We ran DFT-r2SCAN on Li3GaB2O6 (P-1, triclinic) and found that its formation energy from the elements is -2.43 eV per atom.